First-principles data

## Bi₂In₃ [P3̄m1]
r²SCAN results
density of electronic states g(E) within roughly 0.2 eV on either side of the Fermi level: 0.362 states/eV per atom

## ZnCo₂V [P4/mmm], [110]–[001] shear strain: +1.5%
LDA results
density of electronic states g(E) within roughly 0.2 eV on either side of the Fermi level: 1.251 states/eV per atom
average vF: 1.601 10⁵ m/s

## CuIrBa₂ [R3m], external pressure of 1 GPa
SOGGA11 results
density of electronic states g(E) within roughly 0.2 eV on either side of the Fermi level: 0.628 states/eV per atom
average vF: 2.389 10⁵ m/s

## ZnCaCN [P4/nmm]
vdW-DF3-opt2 results
density of electronic states g(E) within roughly 0.2 eV on either side of the Fermi level: 0.235 states/eV per atom

## PtI2Br2 [P2/m]
optB88-vdW results
density of electronic states g(E) within roughly 0.2 eV on either side of the Fermi level: 0.753 states/eV per atom

## Cu2NiCo [P4/mmm]
PBEsol results
density of electronic states g(E) within roughly 0.2 eV on either side of the Fermi level: 1.477 states/eV per atom
average vF: 1.978 10⁵ m/s
spin polarisation of the electronic states near the Fermi level: -77.37 %
Voigt–Reuss–Hill shear modulus: 67.07 GPa
Young's modulus (Voigt–Reuss–Hill average): 180.4 GPa
elastic constant C11: 243.3 GPa

## MoGeP [P4/nmm]
N12 results
density of electronic states g(E) within roughly 0.2 eV on either side of the Fermi level: 0.746 states/eV per atom

## Co₂ZrP₂ [P3̄m1], +3% axial strain in the [112̄0] direction
vdW-DF3-opt2 results
density of electronic states g(E) within roughly 0.2 eV on either side of the Fermi level: 0.828 states/eV per atom
E_strain: 7.110 meV atom⁻¹
applied uniaxial stress (σ > 0 for tension): 5.733 GPa

## Ga₂ZrLuLa [I4̄m2], external pressure of 4 GPa
r²SCAN results
density of electronic states g(E) within roughly 0.2 eV on either side of the Fermi level: 0.942 states/eV per atom

## Al₂RhZr [Cmcm]
HSE06 results
density of electronic states g(E) within roughly 0.2 eV on either side of the Fermi level: 0.408 states/eV per atom

## Ag₂Y₃Lu [P4/mmm]
PBEsol results
density of electronic states g(E) within roughly 0.2 eV on either side of the Fermi level: 0.928 states/eV per atom
Voigt–Reuss–Hill shear modulus: 30.29 GPa
Young's modulus (Voigt–Reuss–Hill average): 77.74 GPa
elastic constant C11: 95.20 GPa
elastic constant C12: 42.60 GPa
elastic constant C13: 45.11 GPa

## InLa₂Te [P4/mmm]
r²SCAN results
density of electronic states g(E) within roughly 0.2 eV on either side of the Fermi level: 0.837 states/eV per atom
average vF: 3.490 10⁵ m/s
intraband plasma frequency ωp (isotropic average): 3.125 eV
in-plane Drude plasma frequency: 2.934 eV
ħω_p,c: 3.476 eV
product of resistivity and electron mean free path, averaged over directions: 21.57 10⁻¹⁶ Ω m²

## GaHg₂AgO₄ [I4̄2m]
vdW-DF-cx results
remark: doubtful: it relaxed to a cell whose proportions differ from the given one's by over 8%
density of electronic states g(E) within roughly 0.2 eV on either side of the Fermi level: 0.273 states/eV per atom

## CuPt-type Ga₂AsSb, (0001) plane strained biaxially by +3%, remaining dimensions unchanged
PBEsol results
density of electronic states g(E) within roughly 0.2 eV on either side of the Fermi level: 0.049 states/eV per atom
E_strain: 19.13 meV atom⁻¹
average in-plane normal stress (+ tensile, − compressive): 3.703 GPa

## tetragonal YC2 [I4/mmm], +2% uniaxial strain along [110], other dimensions held
LDA+SOC results
density of electronic states g(E) within roughly 0.2 eV on either side of the Fermi level: 0.266 states/eV per atom
average vF: 9.031 10⁵ m/s

## Ti2Pt3 [I4/mmm]
LDA results
density of electronic states g(E) within roughly 0.2 eV on either side of the Fermi level: 0.932 states/eV per atom

## Al₂GaCuLa [Imm2]
r²SCAN results
density of electronic states g(E) within roughly 0.2 eV on either side of the Fermi level: 0.263 states/eV per atom
intraband plasma frequency ωp (isotropic average): 4.425 eV
product of resistivity and electron mean free path, averaged over directions: 19.43 10⁻¹⁶ Ω m²

## Ge2Sn4SiC [Amm2], +1.6% uniaxial strain along [100], other dimensions held
WC results
density of electronic states g(E) within roughly 0.2 eV on either side of the Fermi level: 0.220 states/eV per atom

## Sn₂Si₂CGe₃ [Amm2], external pressure of 6 GPa
r²SCAN results
density of electronic states g(E) within roughly 0.2 eV on either side of the Fermi level: 0.107 states/eV per atom

## inverse Heusler Fe2CoSi [F-43m], -0.75% biaxial strain in the (001) plane
SCAN+rVV10 results
density of electronic states g(E) within roughly 0.2 eV on either side of the Fermi level: 0.331 states/eV per atom
average vF: 4.696 10⁵ m/s
spin polarisation of the electronic states near the Fermi level: 59.92 %
maximum local spin moment: 2.765 μ_B
E_strain: 1.177 meV atom⁻¹
average in-plane normal stress (+ tensile, − compressive): -2.582 GPa

## CuSn4 [Ccce]
r²SCAN+D3(BJ)+SOC results
density of electronic states g(E) within roughly 0.2 eV on either side of the Fermi level: 0.385 states/eV per atom

## WNbS4 [P-6m2]
TASK results
density of electronic states g(E) within roughly 0.2 eV on either side of the Fermi level: 0.428 states/eV per atom

## PdIn [Pnma]
rev-vdW-DF2 results
density of electronic states g(E) within roughly 0.2 eV on either side of the Fermi level: 0.429 states/eV per atom

## In7Pb2 [P-31m]
MS-PBEl results
remark: doubtful
density of electronic states g(E) within roughly 0.2 eV on either side of the Fermi level: 0.459 states/eV per atom

## RbAgSeTe2 [C2/c]
r²SCAN+D4+SOC results
density of electronic states g(E) within roughly 0.2 eV on either side of the Fermi level: 0.145 states/eV per atom

## Ni₆GeAs [P4/mmm], lattice parameters set to Ni₆SnAs values
r²SCAN results
density of electronic states g(E) within roughly 0.2 eV on either side of the Fermi level: 0.695 states/eV per atom

## RuWSi₂ [P6̄m2]
SCAN results
density of electronic states g(E) within roughly 0.2 eV on either side of the Fermi level: 0.371 states/eV per atom
average vF: 4.712 10⁵ m/s

## MnTi₃Ta₂ [R3̄m]
HSE06 results
remark: doubtful: the k-mesh, or the interpolation on it, may be too coarse
density of electronic states g(E) within roughly 0.2 eV on either side of the Fermi level: 0.646 states/eV per atom

## VTaB₄ [P6/mmm]
HSE06 results
density of electronic states g(E) within roughly 0.2 eV on either side of the Fermi level: 0.262 states/eV per atom

## CuRh₂Zr [P4/mmm]
vdW-DF-cx results
density of electronic states g(E) within roughly 0.2 eV on either side of the Fermi level: 0.851 states/eV per atom
average vF: 3.023 10⁵ m/s

## Ag₂Zr₂Ca [I4/mmm], lattice parameters set to CaZr₂Pt₂ values
rev-vdW-DF2 results
density of electronic states g(E) within roughly 0.2 eV on either side of the Fermi level: 1.432 states/eV per atom

## Nb₂SiC [P6₃/mmc]
rVV10 results
density of electronic states g(E) within roughly 0.2 eV on either side of the Fermi level: 0.366 states/eV per atom